Computed values

MgRhSb (Pnma, orthorhombic) | r2SCAN | electric field gradient V$_{zz}$ at Sb 9.38 ×10²¹ V/m² | quadrupole asymmetry parameter for antimony 0.43 | Sb quadrupolar coupling magnitude 123 MHz | position of the highest-frequency peak in the antimony NQR spectrum 35.7 MHz
Sr$_{2}$Mg$_{3}$AlSn$_{4}$ (P$\bar{4}$m2, tetragonal) | r2SCAN | optical absorption per unit volume of a small spherical particle in water between 400 and 700 nm 10 μm²/μm³ | optical absorption per unit volume of a small spherical particle in water between 700 and 1350 nm 7.0 μm²/μm³
Mo$_{4}$GaAlC$_{2}$ (P$\bar{6}$m2, hexagonal) | r2SCAN | V/N 13.2 Å³/atom
Tl2DyGaI6 (R3) | r²SCAN+rVV10 | minimum Dy–I interatomic distance 3.00 angstrom | minimum Ga–I interatomic distance 3.17 angstrom | minimum Tl–I interatomic distance 3.47 angstrom
AmMg$_{3}$P$_{3}$ (P6$_{3}$/mmc, hexagonal) | r2SCAN | theoretical E$_{g}$ 0.00 eV
cubic Laves phase GdFe$_{2}$ | r2SCAN | L* 80 | CIELAB a* -2 | color parameter b* 6 | chroma C* 6
LaGa$_{2}$Sb (P4/mmm, tetragonal) | r2SCAN | ΔE$_{f}$ -0.60 eV/atom
CuAuGa$_{2}$ (Imm2, orthorhombic) | r2SCAN | electric field gradient V$_{zz}$ at Cu 1.59 ×10²¹ V/m² | quadrupole asymmetry parameter for copper 0.91 | Cu quadrupolar coupling magnitude 8.45 MHz | position of the highest-frequency peak in the copper NQR spectrum 4.77 MHz | electric field gradient V$_{zz}$ at Ga -6.61 ×10²¹ V/m² | quadrupole asymmetry parameter for gallium 0.60
YPdAl2 (Cmcm) | r2SCAN | density of states at the Fermi level 0.41 per eV per atom
C14H10Cl2N2 (P21/c) | r²SCAN+rVV10 | per-atom electron population of the occupied C(2p) states 2.8 | band center ε_2p − E$_{VBM}$ of occupied C states -5.08 eV | per-atom electron population of the occupied H(1s) states 0.7 | band center ε_1s − E$_{VBM}$ of occupied H states -6.14 eV | per-atom electron population of the occupied N(2p) states 3.3 | band center ε_2p − E$_{VBM}$ of occupied N states -3.78 eV
heteromorphite (Pb$_{7}$Sb$_{8}$S$_{19}$) | r²SCAN+rVV10 | energy above the convex hull 9 meV per atom | cohesive energy E$_{c}$ 3.48 eV/atom | D$_{calc}$ 5.79 g cm⁻³ | E$_{form}$ (SOC) -0.413 eV/atom [experiment: density 5.73 g/cm³ (heteromorphite, monoclinic, specific gravity of mineral)]
Ti$_{5}$Ga$_{3}$O (P6$_{3}$/mcm, hexagonal) | r2SCAN | Ti 3d contribution to N(E$_{F}$) in states per eV per Ti atom 0.80 | Ga 4s contribution to N(E$_{F}$) in states per eV per Ga atom 0.004 | Ga 4p contribution to N(E$_{F}$) in states per eV per Ga atom 0.14 | O 2p contribution to N(E$_{F}$) in states per eV per O atom 0.089
Mg$_{15}$Ga (P$\bar{6}$m2, hexagonal) | r2SCAN | mean imaginary dielectric constant ε₂ due to interband transitions at wavelengths of 800 to 2500 nm 85
monoclinic ThTl2I4Cl2 (C2/m) | r²SCAN+rVV10 | electric field gradient V$_{zz}$ at Tl -2.24 ×10²¹ V/m² | quadrupole asymmetry parameter for thallium 0.07 | electric field gradient V$_{zz}$ at Th -32.4 ×10²¹ V/m² | quadrupole asymmetry parameter for thorium 0.08 | Th quadrupolar coupling magnitude 2434 MHz | position of the highest-frequency peak in the thorium NQR spectrum 729 MHz
Sr4Au3Al (Pmm2) | r2SCAN | ρλ figure of merit along the worst transport axis 40.0 ×10⁻¹⁶ Ω m²
SrMg2Ga6 (Immm) | r2SCAN | L* 83 | CIELAB a* -2 | color parameter b* -1 | chroma C* 2